{"formula": "Zr2CaBaO6", "sg": "P4/mmm, #123", "xc": "r²SCAN", "E_f [eV atom⁻¹]": -3.5}
{"formula": "Ti3Co3SiGe2", "sg": "P-62c", "xc": "GGA-PBE", "E_f [eV atom⁻¹]": -0.7}
{"formula": "AlInCu2Fe2", "sg": "P-6m2, #187", "xc": "PET-OMat-S (machine-learned potential)", "E_f [eV atom⁻¹]": 0.1}
{"formula": "CrTaN2", "sg": "P-6, #174", "xc": "LAK", "remark": "doubtful: it includes the strain energy of another functional's geometry", "E_f [eV atom⁻¹]": -0.7}